{"compound": "Mo3 Se7 Te1 V1", "space_group": "No. 156", "method": "rev-vdW-DF2", "energy of formation [eV/atom]": -0.6}
{"compound": "Mg1 Pd1 Y1", "space_group": "No. 62", "method": "MS1", "energy of formation [eV/atom]": -0.7}